Calculated properties

free-standing HfO₂ slab (parent phase: polar orthorhombic Pca21, orientation: (011), cation layers: 6), polar axis c, with 1 × (OH⁻ added on the positive face and H⁺ added on the negative face) per 37 Å² cell by one-shot HSE06 on r2SCAN+rVV10 orbitals and geometries (remark: not checked against measurements; sensitive to the arrangement of H) -> change in ionisation energy from the bare film (from the bulk band edge, mean of both faces) 0.18 eV